Calculated properties

MgTi2Zr (P4mm) by HSE06 (remark: doubtful: it includes the strain energy of another functional's geometry) -> E_form 0.05 eV per atom